When rhombohedral S$_2$Se$_4$Sn$_3$ in R3, #146 is calculated with DFT (LDA), the theoretical energy band gap is 0.70 eV.

When monoclinic ordered Mg$_{0.4}$Zn$_{0.6}$O in Cm, #8 is calculated with DFT (LDA), the lattice parameter a is 10.55 Å, the unit-cell parameter b is 3.201 Å and the c is 7.807 Å.